First-principles data

exchange reaction WH2(CH3)4(g) + SiH4(g) → WH3(CH3)3(g) + SiH3CH3(g) / r2SCAN-D4//ωB97X-D3(BJ) (remark: not checked against measurements; part of the path wasn't followed, so the barrier may be higher) / activation enthalpy at 298 K relative to the separated reactants on the singlet surface 38.4 kJ/mol
alpha-quartz silica [P3_221, #154], complex formed by C at the Si position and Li at an interstitial site, charge 0, spin 1/2, about C1 symmetry, nucleus: Si with 4 O at 1.60 to 1.66 Å, 2.69 Å from the atom with the most spin / hybrid DFT (HSE06) (remark: the isotropic part lacks core polarization) / isotropic HFCC of ²⁹Si -13.5 MHz / axial spin-dipolar term b of the ²⁹Si A-tensor (A∥ = a_iso + 2b) -1.69 MHz
wurtzite GaN [P63mc], Hg on Ga's site, charge -1 / DFT (r2SCAN) (remark: such values missed their lab check) / nitrogen 1s initial-state chemical shift in binding energy, referenced to the perfect lattice and averaged over the 3 atoms in the lower-valued of 2 distinct sets lying 2.2 Å from the centre of the defect -0.86 eV / initial-state N 1s core-level binding energy shift relative to the pristine crystal for an atom 2.2 Å from the defect center (higher value of 2 inequivalent site types at that distance) -0.76 eV
gaseous MoOCl4, name: tetrachlorooxomolybdenum / G0W0@ωB97X-D3(BJ)//ωB97X-D3(BJ) (remark: not checked against measurements) / binding energy of occupied level 13, counted from the highest, with levels of like energy grouped 30.0 eV
(11-20) surface of α (corundum, R-3c) Ga2O3, chemical potential of water -1.5 eV, referenced to the energy of a free H2O molecule at 0 K, lowest-energy termination identified / r2SCAN+rVV10 (remark: this method missed its lab check) / surface energy per unit area 1.65 J m-2
the gas-phase protolysis Rh(CH2CHCH2)3 + HBr → Rh(CH2CHCH2)2Br + CH3CHCH2 / transition-state theory with Eckart tunneling on ωB97M-V//ωB97X-D3(BJ) (remark: this method missed its lab check on rates) / log10 of the reaction efficiency k/k_coll at 100 °C in the high-pressure limit -8.4 / log10 of the reaction efficiency k/k_coll at 200 °C in the high-pressure limit -7.6 / log10 of the reaction efficiency k/k_coll at 300 °C in the high-pressure limit -7.1 / log10 of the reaction efficiency k/k_coll at 400 °C in the high-pressure limit -6.7
amorphous HfO2 with a surface OH density of 6.7 nm⁻², band of the O-H stretch of OH bonded to two Hf (the higher in wavenumber of 2 such; one mode per cell) at the reacting site before the step O-H* + O-HfCl3* → (O)2HfCl2* + HCl (earlier: HfCl4 binds at O-H and loses Cl as HCl), in-plane cell area of 1.2 nm² / r2SCAN+rVV10 (remark: one small patch, and a learned potential made the glass) / mean length of the bonds involved in the stretch 0.962 Å / Cartesian spring constant between the bonded atoms along the internuclear axis 49.5 eV/Å²
interstitial O in amorphous InGaZnO4, at a site where it rests at charge 0 as a peroxide ion, with O bonded to Ga at 2.00 Å, Zn at 2.28 Å, and O bonded to Ga at 1.93 Å, Zn at 2.14 Å, In at 2.43 Å / DD-PBE0 (remark: a learned potential made the glass; not checked against measurements, and a related check on crystals missed; a single hole may be bound too weakly; one site in one model) / E_CBM - E(0/-) 1.18 eV / E_CBM - E(-/2-) 1.63 eV / E(0/-) - E_VBM 2.12 eV / E(-/2-) - E_VBM 1.67 eV
NbF5* dissociation into NbF4* and F* on Si-terminated NbSi2(10-12) with 7.8 preadsorbed Cl atoms per nm², in-plane cell area 1.53 nm² / harmonic transition-state theory on optB88-vdW//rev-vdW-DF2 (remark: the same calculation in rev-vdW-DF2 missed its lab check on clean surfaces' barriers; the layer has a lower arrangement that the search missed; the surface itself rearranges; counts from the reactant's rearranged layer; any barrier to entering the layer is left out; may be too fast, as any rise to the separated fragments isn't counted) / log10(reaction probability per collision from the gas) at 300 °C, site blocking by the layer ignored -4.8
N on O's site near the interface of amorphous HfO2 on amorphous InGaZn4O7, 5.5 Å into the amorphous HfO2 from interface 2, at a site bonded to 4 Hf / hybrid DFT (HSE06) (remark: one site in one model; this method missed its lab check) / one third of the trace of the 14N hyperfine tensor A, atom with the most spin, charge state 0 21.0 MHz
alpha-Al2O3 [R-3c], interstitial Rh, charge +1, spin 1, about S6 symmetry, nucleus: Al with 6 O at 1.85 to 1.97 Å, 6.61 Å from the atom with the most spin, mean of 6 alike / hybrid DFT (HSE06) (remark: the isotropic part lacks core polarization) / isotropic hyperfine parameter a for ²⁷Al 0.44 MHz / ²⁷Al anisotropic hyperfine constant b (A∥ = a + 2b) 0.10 MHz
Si(100)-(2×1), with one OH and one H on each dimer, and every OH on the same side of the row, surface Si atom (bonded to O and 2 Si, and to O of the adsorbate; 1.4 Å below the adsorbate-free surface's top heavy atom) beside reacted HCHO (inserted into a surface Si-Si bond), coverage 0.85 per nm² / r2SCAN on r2SCAN+rVV10 geometries (remark: the surface is metastable, as it has a lower form; other products may be lower) / net Bader charge of the silicon atom in the ground state 1.62 e / Bader charge on Si in the core-hole state, including the charge of the hole 0.88 e